| crystal | system | method | remark | result |
|---|---|---|---|---|
| clean TiN (100) facet | reaction [C4H9S]* + ZrCl4 → Cl* + [C4H9S]ZrCl3 at a full inhibitor layer of butanethiol (bound by BuSH → C4H9S* + ½ H2; 5.6 per nm²), 10 Pa gas pressure, 1.78 nm² cell | transition-state theory on rev-vdW-DF2//r2SCAN+rVV10 | not checked against measurements; from a constrained structure, not a true saddle; the reference layer relaxed to a lower form; the top may be a constrained point on the way into the layer; with estimated vibrations | decadic logarithm of the rate coefficient in s⁻¹ for reaction out of the adsorbed state at 250 °C -16.6; log10 of the reactive sticking coefficient at 250 °C -31.3 |
| Ru(0001) (clean surface) | reaction Ru(acac)3 → Ru(acac)2* + acac* (Ru(acac)3 = tris(acetylacetonato)ruthenium), 10 Pa gas pressure, 1.57 nm² cell | transition-state theory on optB88-vdW//r2SCAN+rVV10 | r2SCAN+rVV10 missed its lab check on sticking probabilities; a higher saddle may lie on the way; crowded by its periodic images; the adsorbed molecule has a nearly broken bond | decadic logarithm of the rate coefficient in s⁻¹ for reaction out of the adsorbed state at 250 °C 2.8 |